Computed values

[r²SCAN] NaSbTe2 (space group P4/mmm): total-energy difference E − E_P3m1 = -13.86 meV atom⁻¹
[PW91] wurtzite SiGe (space group P63mc) (remark: doubtful: it includes the strain energy of another functional's geometry): total-energy difference E − E_P3m1 = 17.85 meV atom⁻¹
[DFT-LDA] 6H-carborundum, relaxed from P63mc polymorph 1 (remark: doubtful: it includes the strain energy of another functional's geometry): total-energy difference E − E_P3m1 = -777.9 meV atom⁻¹
[GGA-PBE] lithium metaaluminate (space group P6_3/mmc, #194): total-energy difference E − E_P3m1 = -32.92 meV atom⁻¹